* CrMoN2 [P3m1], +1.5% shear strain between [11-20] and [0001]: PBE (remark: doubtful) mean distance to the closest neighbouring atom 2.073 angstrom, d_min(N–first shell) 2.030 angstrom, maximum first-shell bond length around nitrogen 2.226 angstrom
* GaIn3P4 [R3m], +3% uniaxial strain along [0001], other dimensions held: PBEsol mean distance to the closest neighbouring atom 2.495 angstrom, d_min(P–first shell) 2.394 angstrom, maximum first-shell bond length around phosphorus 2.599 angstrom
* Br3ClCr2I2, atomically thin sheet, -0.5% biaxial strain in its plane: r2SCAN mean distance to the closest neighbouring atom 2.509 angstrom, thickness excluding van der Waals radii 3.123 angstrom, d_min(Cl–first shell) 2.371 angstrom, maximum first-shell bond length around chlorine 2.371 angstrom
* VWSe2Te2 [P3m1], on the lattice of NbWSe2Te2: PBE+D3(BJ) mean distance to the closest neighbouring atom 2.601 angstrom, average nearest-neighbor distance at the 6-coordinate V site 2.630 angstrom
* Ba2NbO6Zr [P4/mmm], on the lattice of Pb2NbZrO6: PBEsol mean distance to the closest neighbouring atom 2.200 angstrom, average nearest-neighbor distance at the 12-coordinate Ba site 2.893 angstrom
* HfS2Se2Ta [Pm], +3% biaxial strain in the (100) plane, other dimensions held: PBE+D3(BJ) mean distance to the closest neighbouring atom 2.546 angstrom, d_min(Se–first shell) 2.612 angstrom, maximum first-shell bond length around selenium 2.690 angstrom
* GeS2Se6Sn3 [P-3m1], +1.6% biaxial strain in the (0001) plane, other dimensions held: PBE+D3(BJ) mean distance to the closest neighbouring atom 2.676 angstrom, d_min(Se–first shell) 2.637 angstrom, maximum first-shell bond length around selenium 2.724 angstrom
* HfPtS4 [P2/m], +2% biaxial strain in the (100) plane, other dimensions held: PBE+D3(BJ) mean distance to the closest neighbouring atom 2.456 angstrom, d_min(S–first shell) 2.431 angstrom, maximum first-shell bond length around sulfur 2.559 angstrom